DFT results

Compound & Case & Theory & Remark & Decadic logarithm of the barrier-crossing frequency per vacant site in s⁻¹ from the gas at 1 Torr and 25 °C & Decadic logarithm of the barrier-crossing frequency per vacant site in s⁻¹ from the gas at 1 Torr and 250 °C & Decadic logarithm of the barrier-crossing frequency per vacant site in s⁻¹ from the gas at 1 Torr and 600 °C & log10 k (k in s⁻¹, reaction from the adsorbed state, 25 °C) & log10 k (k in s⁻¹, reaction from the adsorbed state, 250 °C) \\
\hline
fluorine-terminated silicon (111) with one Si-F bond per top-layer atom & etch step (*Si)2SiF2 + Br2(g) → (*Si)SiBrF2 + *SiBr (Br2 breaking the Si-Si back bond; once the site has reacted with 1 F2), periodic slab with a lateral area of 1.15 nm² & transition-state theory on HSE06-D3(BJ)//r2SCAN+rVV10 with a ωB97M-V cluster correction & r2SCAN+rVV10 missed its lab check on barriers; a lower path may exist; an adsorbed atom starts beneath the surface & -17.3 & -9.0 & -4.4 & -10.0 & -0.5 \\